Experiment gives unstrained HfO2 (phase not stated) a band gap of 5.8 eV. We ran PBE0@PBE on HfO2 (P42/nmc) (+1% uniaxial strain along [001]) and found that its theoretical electronic band gap is 7.18 eV.